- gas-phase silylation Rh(hfac)(CO)2 + SiHCl3 → Rh(SiCl3)(CO)2 + Hhfac, Hhfac: hexafluoroacetylacetone (enol), hfac: hexafluoroacetylacetonate: ωB97X-D3(BJ) Rh-Si distance (new bond in the first product) 2.24 Å, Rh-Si Mayer bond order (new bond in the first product) 0.88, Hirshfeld charge on the Rh in the first product 0.06 e